## Mg$_{2}$ZnO$_{3}$ [C2/m, #12]
PBEsol results
lattice parameter along the a axis: 9.930 Å
unit-cell edge length b: 2.994 Å
c-axis length: 8.459 Å

## rhombohedral Bi$_{2}$Te$_{3}$ [R$\bar{3}$m, #166]
PBEsol results
remark: doubtful: it includes the strain energy of another functional's geometry
ΔE$_{f}$: -0.21 eV/atom
experiment: formation enthalpy = -77.4 kJ/mol (298 K)

## FeMoSi2 [P21], (100) surface, 13.9 Å film
PBEsol results
specific surface energy: 2.99 J/m²

## Al<sub>3</sub>BiO<sub>6</sub> [R3], tin dopant on a bismuth site, site fraction 1/4
PBE results
total magnetic moment per cell: 1 μ_B
max. atomic spin moment m$_{s}$: 0.263 μ_B

## TaWTe$_{4}$ [P$\bar{6}$m2, #187], $\mathrm{Ga_{W}}$, 1-in-4 replacement
rev-vdW-DF2 results
electronic DOS in a window of about ±0.4 eV centered on the Fermi energy: 0.640 states/eV per atom

## Si$_{3}$H [P$\bar{3}$m1, #164], 2D sheet, 1 ML
WC results
remark: doubtful: it includes the strain energy of another functional's geometry
ΔE$_{f}$: 0.03 eV/atom

## ZnSiN$_{2}$ [R3m, #160], at a (0001) biaxial strain of -1.6%, indices referred to the ordered structure's axes
r2SCAN results
theoretical largest E$_{g}$ near the Fermi energy: 1.076 eV
theoretical electronic gap between occupied and empty levels: 1.076 eV

## ScHO2 [Cmc21]
vdW-DF-cx results
V/N: 10.3 Å^3/atom

## (1 0 0) Co$_{2}$NiSi$_{6}$ surface [I4/mmm, #139], 3.8 Å thick film
PBEsol results
average nearest-neighbor distance ⟨d$_{NN}$⟩: 2.276 Å
geometric slab thickness excluding atomic radii: 2.057 Å
minimum atomic pair distance r$_{min}$: 2.257 Å

## ordered Zr$_{0.5}$Ti$_{0.5}$GeSi [C2, #5]
LAK results
electronic DOS in a window of about ±0.4 eV centered on the Fermi energy: 0.321 states/eV per atom

## (0 1 0) GdScSi$_{2}$ surface [Amm2, #38], 8.3 Å thick film
r2SCAN results
total magnetic moment per atom: 2.05 μ_B/atom

## YPb$_{3}$ [Pm$\bar{3}$m, #221]
r2SCAN results
remark: doubtful
electronic DOS in a window of about ±0.2 eV centered on the Fermi energy: 0.514 states/eV per atom

## (10$\bar{1}$0) Al$_{6}$SbAs$_{5}$ surface [P31m, #157], 18.3 Å thick film
PBEsol results
CBM depth below vacuum: 3.92 eV

## (11$\bar{2}$0) RbLiO surface [P6$_{3}$/mmc, #194], 3.4 Å thick film
MACE-MPA-0 (machine-learned potential) results
remark: doubtful
specific surface energy: 0.01 J/m²

## Hf2Se3S3 [Pm], sheet, 2 layers
r²SCAN+D3(BJ) results
remark: doubtful
CBM depth below vacuum: 5.69 eV

## Sn5SiGe6 [P3m1]
PET-OMat-S (machine-learned potential) results
arithmetic mean of the Voigt and Reuss shear moduli: 29.95 GPa
VRH-averaged elastic modulus E: 74.03 GPa
C11: 92.24 GPa
C12: 27.81 GPa
C13: 20.24 GPa
C33: 99.40 GPa